crystal, system, method, remark, segregation energy from a substitutional site in bulk CoSi (negative if bound) (most stable site) [eV]
P substituting for Si at the coincidence interface of B20 CoSi(001) with N-terminated TiN(111), "one solute atom per 1.15 nm², matched at 6:15 surface cells, rotated by 0°, TiN strained by 1.5% and -2.4%", DFT-PBEsol, "not checked against measurements; an idealized interface, with no sites tried inside the TiN; the interface was relaxed in a higher electronic state", -0.43